Calculated properties

| formula | symmetry | functional | result |
|---|---|---|---|
| LaEr3S6 | P2_1/m | r2SCAN meta-GGA | ⟨q_Bader⟩(La) 1.93 e; ⟨q_Bader⟩(Er) 1.99 e; ⟨q_Bader⟩(S) -1.31 e |
| RhNpRuO6 | P-31c | r2SCAN meta-GGA | electron DOS mass m_de 8.3 m_0; 300 K effective density of conduction-band states N_C 6e+20 cm^-3; energy distance to the next-lowest conduction band with the same spin orientation 0.07 eV; m_h* 3.5 m_0; hole density-of-states effective mass 3.7 m_0; VB effective density of states at room temperature 1.8e+20 cm^-3 |
| Hf5NbRu4 | P4/mmm | r2SCAN meta-GGA | mean atoms-in-molecules (AIM) basin volume for Hf 13.7 Å^3; mean atoms-in-molecules (AIM) basin volume for Nb 21.6 Å^3; mean atoms-in-molecules (AIM) basin volume for Ru 21.2 Å^3 |
| C10H7F2N3O | P-1 | r²SCAN+rVV10 | distance to the convex hull 338 meV/atom; crystal binding energy relative to isolated atoms 5.12 eV per atom; density ρ 1.65 g/cm^3 |
| BaGa2Sn2 | I4/mmm | r2SCAN meta-GGA | product of resistivity and electron mean free path along the least favourable axis 87.2 ×10⁻¹⁶ Ω m² |
| CrCmPoO6 | P-31c | r2SCAN meta-GGA | main component V_zz of the EFG tensor at O 9.69 ×10²¹ V/m²; η_Q(O) 0.74; absolute value of eQV_zz/h at the oxygen nucleus 6.00 MHz; highest O NQR frequency 1.66 MHz |
| NaSr2PuTe4 | P2/m | r²SCAN+rVV10 | absolute local spin moment on Pu including SOC 4.79 μB |
| Cs2MgPd3F12 | R-3m | r2SCAN meta-GGA | palladium 4d density of states at the Fermi energy per eV per palladium atom 0.21; fluorine 2p density of states at the Fermi energy per eV per fluorine atom 0.037 |
| HfZrNiRh | F-43m | r2SCAN meta-GGA | Hf 5d PDOS per atom integrated over occupied states 2.9; Hf 5d-band center vs. E_F (occupied states) -2.88 eV; Zr 4d PDOS per atom integrated over occupied states 3.1; Zr 4d-band center vs. E_F (occupied states) -2.81 eV; Ni 3d PDOS per atom integrated over occupied states 8.8; Ni 3d-band center vs. E_F (occupied states) -2.16 eV |
| RbCdAs | P63/mmc | r²SCAN+rVV10 | electron mass m* in the basal (ab) plane 0.023 m_0; electron effective mass along [001] 0.35 m_0 |
| KBaTaO4 | I4mm | r²SCAN shifted to the HSE06 gap | energy at which direct absorption first reaches 1 per micrometre 4.74 eV; computed E_onset − E_g 1.22 eV; energy at which direct absorption first reaches 10 per micrometre 5.10 eV; linear absorption coefficient (direct transitions, 589 nm) 0.00 per μm; theoretical maximum power conversion efficiency of a 0.5 μm thick solar cell from direct absorption 0.0 % |
| Ba2NiPoO6 | C2/m | r²SCAN+U | conduction-band effective mass along b 0.51 m_0; electron effective mass in a direction tilted 19 degrees from the a axis 0.59 m_0; electron effective mass at 19° from the normal to the ab plane 0.83 m_0 |
| SrPtIn4 | Cmcm | r2SCAN meta-GGA | Pt 5d PDOS per atom integrated over occupied states 9.1; Pt 5d-band center vs. E_F (occupied states) -3.44 eV; In 5s PDOS per atom integrated over occupied states 1.2; In 5s-band center vs. E_F (occupied states) -5.43 eV; In 5p PDOS per atom integrated over occupied states 2.1; In 5p-band center vs. E_F (occupied states) -2.96 eV |
| Na4PbGe2S6 | C2 | r²SCAN shifted to the HSE06 gap | static index of refraction (electronic only) 2.30; electronic dielectric constant 5.29; refractive index at a wavelength of 589 nm 2.44; double refraction at long wavelengths 0.074; birefringence at a wavelength of 589 nm 0.062; V_d 11 |
| Ca5IrAu2 | Pbam | r2SCAN meta-GGA | absorption cross section per particle volume (C_abs/V) for a small sphere immersed in water, 400 to 700 nm 34 μm²/μm³; absorption cross section per particle volume (C_abs/V) for a small sphere immersed in water, 700 to 1350 nm 6.9 μm²/μm³ |
| SrPdAgSi2 | I-4m2 | r2SCAN meta-GGA | bulk modulus B 94 GPa |